{"compound": "Ag2Mn3V3O12", "space_group": "C2/c", "system": "(110) surface, ending in O (out of MnO3) over O and V", "method": "r2SCAN meta-GGA", "work function [eV]": 5.8}
{"compound": "GeSi64 (110) surface", "space_group": "P-43m", "system": "outermost layer 16 Si, subsurface 16 Si and 16 Si", "method": "r2SCAN meta-GGA", "work function [eV]": 5.0}
{"compound": "NiPt2O6 (10-11) surface", "space_group": "P-31m", "system": "outermost layer O, subsurface O and Pt", "method": "r2SCAN meta-GGA", "work function [eV]": 6.6}
{"compound": "Fe5Ga3", "space_group": "Cmmm", "system": "(010) surface, ending in Fe3Ga over Ga", "method": "r2SCAN meta-GGA", "work function [eV]": 4.4}
{"compound": "SrNi2Al9", "space_group": "P6/mmm", "system": "(10-10) surface, ending in SrAl over 2 Al", "method": "r2SCAN meta-GGA", "work function [eV]": 3.6}
{"compound": "Ca2Mg2In2N", "space_group": "I41/amd", "system": "(101) surface, ending in Mg over CaN, Mg and In", "method": "r2SCAN meta-GGA", "work function [eV]": 3.0}
{"compound": "Ti2Cu3 (001) surface", "space_group": "P4/nmm", "system": "outermost layer Cu, subsurface Ti, Cu, Cu and Ti", "method": "r2SCAN meta-GGA", "work function [eV]": 4.7}
{"compound": "Th2NiB10 (100) surface", "space_group": "Pbam", "system": "outermost layer half a plane of ThB2, subsurface ThB2", "method": "r2SCAN meta-GGA", "work function [eV]": 3.0}
{"compound": "Yb2Ru2O7", "space_group": "Fd-3m", "system": "(110) surface, ending in half a plane of O over YbRu", "method": "r2SCAN meta-GGA", "work function [eV]": 3.7}
{"compound": "Sc2MgTi (101) surface", "space_group": "P4/mmm", "system": "outermost layer Ti, subsurface Sc", "method": "r2SCAN meta-GGA", "work function [eV]": 3.5}
{"compound": "Ta3Ge", "space_group": "I-4", "system": "(101) surface, ending in Ge over Ta and Ta", "method": "r2SCAN meta-GGA", "work function [eV]": 4.2}
{"compound": "molybdenum triboride (0001) surface", "space_group": "R-3m", "system": "outermost layer half a plane of Mo, subsurface 3 B", "method": "r2SCAN meta-GGA", "work function [eV]": 2.6}
{"compound": "Pd5GaP (001) surface", "space_group": "P4/mmm", "system": "outermost layer 2 Pd, subsurface P", "method": "r2SCAN meta-GGA", "work function [eV]": 5.0}
{"compound": "FePt4 (110) surface", "space_group": "I4/m", "system": "outermost layer Pt, subsurface Pt and Pt", "method": "r2SCAN meta-GGA", "work function [eV]": 5.2}
{"compound": "Hf4Al11Si (001) surface", "space_group": "Pmmm", "system": "outermost layer 2 Al, subsurface Al", "method": "r2SCAN meta-GGA", "work function [eV]": 4.3}
{"compound": "La4Co2Sn5 (20-1) surface", "space_group": "C2/m", "system": "outermost layer La, subsurface CoSn", "method": "r2SCAN meta-GGA", "work function [eV]": 2.0}